{"compound": "SrTeSe2", "space_group": "Cmc21", "method": "r2SCAN+rVV10", "Se-site Vzz [×10²¹ V/m²]": 45.8, "EFG asymmetry (Se)": 0.08}
{"compound": "BaCrAsO6", "space_group": "P312", "method": "r2SCAN+U", "Ba-site Vzz [×10²¹ V/m²]": -9.24, "EFG asymmetry (Ba)": 0.00, "modulus of the barium nuclear quadrupole coupling e²Qq/h [MHz]": 52.8, "highest nuclear quadrupole resonance frequency of barium [MHz]": 26.4, "Cr-site Vzz [×10²¹ V/m²]": -11.3, "EFG asymmetry (Cr)": 0.02}
{"compound": "B7 Fe1 Nb3", "space_group": "Cmcm", "method": "r2SCAN", "Fe-site Vzz [×10²¹ V/m²]": -1.75, "EFG asymmetry (Fe)": 0.46}
{"compound": "Al1 Pt1 Sr1", "space_group": "Pnma", "method": "r2SCAN", "Sr-site Vzz [×10²¹ V/m²]": 3.03, "EFG asymmetry (Sr)": 0.56, "modulus of the strontium nuclear quadrupole coupling e²Qq/h [MHz]": 22.3, "highest nuclear quadrupole resonance frequency of strontium [MHz]": 3.62, "Al-site Vzz [×10²¹ V/m²]": 1.48, "EFG asymmetry (Al)": 0.63}
{"compound": "BaCrP2O7", "space_group": "P-1", "method": "r2SCAN+U", "Ba-site Vzz [×10²¹ V/m²]": -9.05, "EFG asymmetry (Ba)": 0.61, "modulus of the barium nuclear quadrupole coupling e²Qq/h [MHz]": 51.7, "highest nuclear quadrupole resonance frequency of barium [MHz]": 27.4, "Cr-site Vzz [×10²¹ V/m²]": -1.63, "EFG asymmetry (Cr)": 0.48}
{"compound": "Ba1 Ge1 Mg2 Pt1", "space_group": "I4mm", "method": "r2SCAN", "Ba-site Vzz [×10²¹ V/m²]": 10.8, "EFG asymmetry (Ba)": 0.00, "modulus of the barium nuclear quadrupole coupling e²Qq/h [MHz]": 61.6, "highest nuclear quadrupole resonance frequency of barium [MHz]": 30.8, "Mg-site Vzz [×10²¹ V/m²]": 0.86, "EFG asymmetry (Mg)": 0.45}
{"compound": "Na1 Nb1 O6 Sr3", "space_group": "R-3c", "method": "r2SCAN", "O-site Vzz [×10²¹ V/m²]": -0.74, "EFG asymmetry (O)": 0.81, "modulus of the oxygen nuclear quadrupole coupling e²Qq/h [MHz]": 0.458, "highest nuclear quadrupole resonance frequency of oxygen [MHz]": 0.125}
{"compound": "CaLa5Zn6", "space_group": "Cmmm", "method": "r2SCAN", "Ca-site Vzz [×10²¹ V/m²]": -0.37, "EFG asymmetry (Ca)": 0.52, "modulus of the calcium nuclear quadrupole coupling e²Qq/h [MHz]": 0.367, "highest nuclear quadrupole resonance frequency of calcium [MHz]": 0.076}